- Li(110)/Si2N2O(110): r²SCAN+rVV10 spacing 1.28 Å
- Ni(001) on CaWO4(001) (scheelite structure): r²SCAN+rVV10 spacing 1.64 Å
- Mo(110)/Mo2C(101): r²SCAN+rVV10 spacing 1.60 Å
- Tl(0001)/ZnWO4(010): r²SCAN+rVV10 spacing 2.61 Å
- Ag(111)/polar orthorhombic hafnia-type HfO2(110): r²SCAN+rVV10 spacing 2.32 Å
- Fe(110)/V2O5(001): r²SCAN+rVV10 spacing 1.25 Å
- Mg(0001)/TiO2-terminated SrTiO3(001): r²SCAN+rVV10 spacing 1.61 Å
- Sn(100)/YVO4(100): r²SCAN+rVV10 spacing 2.28 Å
- K(110)/baddeleyite-type ZrO2(−111): r²SCAN+rVV10 spacing 1.86 Å
- V(110) on Si-ended RuSi(111) (caesium chloride structure): r²SCAN+rVV10 spacing 1.74 Å
- Al(001)/PtSi(210): r²SCAN+rVV10 spacing 1.18 Å
- Co(0001) on NbN(110) (rock salt structure): r²SCAN+rVV10 spacing 2.08 Å
- Ni(111)/Ta2O5(111): r²SCAN+rVV10 spacing 1.60 Å
- TiAl(101)/ZrSi2(111): r²SCAN+rVV10 spacing 1.84 Å
- Cu(001) on SnO2(101) (rutile structure): r²SCAN+rVV10 spacing 1.65 Å
- AgMg(110)/PtSi(111): r²SCAN+rVV10 spacing 1.77 Å
- Ag(001)/corundum-type Al2O3(0001): r²SCAN+rVV10 spacing 2.20 Å
- CuPd(110)/β-silicon nitride-type Si3N4(10−10): r²SCAN+rVV10 spacing 1.82 Å
- Pd(111)/BaWO4(001): r²SCAN+rVV10 spacing 2.27 Å
- Cr(110)/InTaO4(−111): r²SCAN+rVV10 spacing 1.21 Å
- Cu(001) on WO3(001) (monoclinic tungsten trioxide structure): r²SCAN+rVV10 spacing 1.55 Å
- CuZn(110)/β-silicon nitride-type Si3N4(0001): r²SCAN+rVV10 spacing 1.62 Å
- Pb(111)/α-cristobalite-type SiO2(001): r²SCAN+rVV10 spacing 1.46 Å
- Pb(111)/corundum-type Al2O3(11−20): r²SCAN+rVV10 spacing 2.57 Å
- Al(001) on RuO2(100) (rutile structure): r²SCAN+rVV10 spacing 0.23 Å
- Al3Sc(111) on Ta2B(101) (CuAl2 structure): r²SCAN+rVV10 spacing 1.92 Å
- Pt(001)/KCl(001): r²SCAN+rVV10 spacing 2.62 Å
- Pt(111)/LaAlO3(10−10): r²SCAN+rVV10 spacing 1.90 Å
- Be(0001)/SrF2(111): r²SCAN+rVV10 spacing 2.15 Å
- Mo(110)/La-terminated La2SiO5(010): r²SCAN+rVV10 spacing 1.91 Å
- Nb(110)/baddeleyite-type HfO2(111): r²SCAN+rVV10 spacing 1.37 Å
- Pt(001) on WO2(111) (tugarinovite structure): r²SCAN+rVV10 spacing 1.92 Å